Computed values

| crystal | case | functional | remark | result |
|---|---|---|---|---|
| cubic SrTiO3 | substitutional selenium on the oxygen site (Se_O), with the pure elements as reservoirs | rev-vdW-DF2 with HSE06 band edges | not checked against measurements | defect formation energy E^f for a mid-gap Fermi level 5.99 eV; q minimizing the formation energy E_f(q) at E_F = E_g/2 above the VBM 0.00 e |
| the reaction AlHCl2* → AlCl2* + H* on Al-terminated Ni2Al3(10-11) | - | optB88-vdW//rev-vdW-DF2 | the same calculation in rev-vdW-DF2 missed its lab check | activation energy from the adsorbed reactant 0.51 eV; apparent activation energy relative to the gas-phase reactant -1.96 eV |
| baddeleyite-type HfO2 | indium–lanthanum complex (In_Hf–La_Hf), charge -1, spin 1/2, about C1 symmetry, nucleus: Hf with 7 O at 2.01 to 2.34 Å, 2.17 Å from the atom with the most spin | r²SCAN on HSE06 geometries | this charge is never the stable one | Voronoi spin population of the atom -0.015 electrons |
| β-Si3N4 (0001) facet functionalized with NH2 at 6.0/nm² and NH at 6.0/nm² | C atom (in a molecule with no bond to the surface; bonded to 2 H, C and Si) of intact adsorbed (3-aminopropyl)triethoxysilane, coverage 0.67 per nm² | HSE06 ΔSCF on r²SCAN+rVV10 geometries | not checked against measurements | core-level C 1s binding-energy shift (relative to C bonded to 2 H, C and Si in gaseous APTES) -0.67 eV |